First-principles data

Crystal	System	Method	Remark	Result
bare Ru(0001)	O atom (bonded to C, and to Ru of the surface; one of 2 alike) of intact adsorbed RuCpEt(CO)2, coverage 0.99 per nm²	RPBE ΔSCF on r2SCAN+rVV10 geometries	its lab check passed, but had no case like this; at best metastable, as a reacted form is lower	oxygen 1s electron binding energy below the Fermi level after calibration against a single experimental peak 530.85 eV
bare alpha-Al2O3 (0001)	surface O atom (bonded to 3 Al, and to Si of the adsorbate; 0.1 Å below the adsorbate-free surface's top heavy atom) beside reacted SiH2Cl2 (split into SiH2 (on O) and 2 × Cl (on Al)), coverage 0.73 per nm²	PBEsol ΔSCF on r2SCAN+rVV10 geometries	its lab check passed, but had no case like this; other products may be lower	O 1s XPS peak position on a binding-energy scale zeroed at the adsorbate-free surface's vacuum level and calibrated with one measured line 536.78 eV; O 1s core-level shift with respect to the substrate line 1.31 eV
α-cristobalite SiO2(101) slab with single (Q3) silanols at a coverage of 4.9 nm⁻²	surface O atom (bonded to H and Si, and to Hf of the adsorbate; level with the adsorbate-free surface's top heavy atom) beside the adsorbed product of the step O-Hf(NEtMe)3* + H2Se → O-Hf(NEtMe)2(SeH)* + HNEtMe (earlier: Hf(NEtMe)4 binds at O-H and loses NEtMe as HNEtMe), coverage 0.61 per nm²	r2SCAN ΔSCF on r2SCAN+rVV10 geometries	its lab check passed, but had no case like this; the product may have lower forms	O 1s XPS peak position on a binding-energy scale zeroed at the adsorbate-free surface's vacuum level and calibrated with one measured line 538.92 eV; O 1s core-level shift with respect to the substrate line 0.95 eV; O 1s CLS in the initial-state approximation, relative to the substrate peak 0.87 eV; O 1s final-state shift vs. the substrate line 0.08 eV
hydroxylated m-HfO2(-111) with terminal and bridging OH coverages of 2.3 and 2.3 nm⁻²	O atom (in C8H13HfO; bonded to C and Hf, and to Hf of the surface) of the adsorbed product of the step O-H* + Hf(MeCp)2Me(OMe) → O-Hf(MeCp)Me(OMe)* + MeCpH, coverage 0.76 per nm²	PBEsol ΔSCF on r2SCAN+rVV10 geometries	its lab check passed, but had no case like this; the product may have lower forms	O 1s XPS peak position on a binding-energy scale zeroed at the adsorbate-free surface's vacuum level and calibrated with one measured line 537.04 eV; O 1s core-level shift with respect to the substrate line 1.69 eV
hydroxylated monoclinic ZrO2(-111) surface (4.5 bridging OH/nm²)	surface O atom (bonded to 3 Zr, and to Hf of the adsorbate; 0.9 Å below the adsorbate-free surface's top heavy atom) beside the adsorbed product of the step O-H* + Hf(NEtMe)4 → O-Hf(NEtMe)3* + HNEtMe, coverage 0.75 per nm²	PBEsol ΔSCF on r2SCAN+rVV10 geometries	its lab check passed, but had no case like this; the product may have lower forms	O 1s XPS peak position on a binding-energy scale zeroed at the adsorbate-free surface's vacuum level and calibrated with one measured line 534.74 eV; O 1s core-level shift with respect to the substrate line -0.09 eV
non-crystalline InGaZnO4 carrying 6.9 OH per nm² of surface	O atom (in C3H8AlO2; bonded to C and Al, and to Ga of the surface) of the adsorbed product of the step O-AlMe(OiPr)* + H2O → O-Al(OH)(OiPr)* + CH4 (earlier: AlMe2(OiPr) monomer binds at O-H and loses Me as CH4), coverage 0.86 per nm²	r2SCAN ΔSCF on r2SCAN+rVV10 geometries	its lab check passed, but had no case like this; one small patch, and a learned potential made the glass; the surface is metastable, as it has a lower form; the product may have lower forms	O 1s XPS peak position on a binding-energy scale zeroed at the adsorbate-free surface's vacuum level and calibrated with one measured line 537.09 eV; O 1s core-level shift with respect to the substrate line 2.55 eV; O 1s CLS in the initial-state approximation, relative to the substrate peak 1.31 eV; O 1s final-state shift vs. the substrate line 1.24 eV
fluorinated wurtzite ZnO(10-10), with 11.9 F per nm²	O atom (in CHO2; bonded to C, and to Zn of the surface) of reacted HCOOH (split into CHO2 (on Zn) and H (on O)), coverage 0.75 per nm²	HSE06 ΔSCF on r2SCAN+rVV10 geometries	its lab check passed, but had no case like this; the surface is metastable, as it has a lower form; other products may be lower	O 1s XPS peak position on a binding-energy scale zeroed at the adsorbate-free surface's vacuum level and calibrated with one measured line 538.83 eV; O 1s core-level shift with respect to the substrate line 1.59 eV
monoclinic HfO2(010) between W(110) electrodes	O atom (bonded to 3 Hf at 2.03 to 2.15 Å; 4.4 Å into the monoclinic HfO2(010) from the electrode's outer plane) in a stack	LAK ΔSCF on r2SCAN geometries	atoms' shifts narrowly missed their lab check; one small model of the interface; the oxide's binding energies are probably too high	O 1s CEBE (zero at E_F, scale calibrated to one measured line) 530.88 eV
Mo(110), with half a layer of O in threefold hollows (2×1)	O atom (in CH3O; bonded to C, and to 3 Mo of the surface) of the adsorbed product of the step MeOH → OMe* + H* (MeOH dissociates at a bond to H), coverage 0.89 per nm²	RPBE ΔSCF on r2SCAN+rVV10 geometries	the product may have lower forms	oxygen 1s electron binding energy below the Fermi level after calibration against a single experimental peak 531.99 eV
bare (111)-oriented rhodium surface	O atom (in CHO2; bonded to C, and to Rh of the surface) of reacted HCOOH (split into CHO2 (on Rh) and H (on Rh)), coverage 1.01 per nm²	RPBE ΔSCF on r2SCAN+rVV10 geometries	other products may be lower	oxygen 1s electron binding energy below the Fermi level after calibration against a single experimental peak 530.95 eV
gaseous tetramethoxozirconium (Zr(OMe)4)	O atom (bonded to C and Zr; one of 4 alike), isolated molecule	RPBE ΔSCF on r2SCAN+rVV10 geometries	its lab check passed, but lacked some of these elements	O 1s binding energy (referenced to the vacuum level, calibrated to one measured line) 536.66 eV; O 1s chemical shift referenced to the oxygen atom bonded to 2 H in the free H2O molecule -3.24 eV
amorphous SiO2 film between (111)-oriented platinum electrodes	O atom (bonded to 2 Si at 1.62 to 1.64 Å with an angle of 132°; 3.7 Å into the amorphous SiO2 from the electrode's outer plane) in a stack	r2SCAN ΔSCF	atoms' shifts narrowly missed their lab check; one small model of the interface; the stack has a lower, rebuilt form; the oxide's binding energies are probably too high	O 1s CEBE (zero at E_F, scale calibrated to one measured line) 531.67 eV